monoclinic CdAsS3 (C2/m, no. 12) by r²SCAN+rVV10 -> shear elastic modulus 17 GPa, Young's modulus E 42 GPa